First-principles data

According to r2SCAN meta-GGA, La3Pt4Y (P-1, triclinic) (remark: metallic, and in good metals electrons carry most of the heat) has a bulk over shear modulus of 3.63, a longitudinal sound speed of 3.43 km/s, a transverse sound speed of 1.54 km/s, a mean sound speed of 1.74 km/s, a Debye temperature of 178 K and a minimum lattice thermal conductivity of 0.43 W/(m K).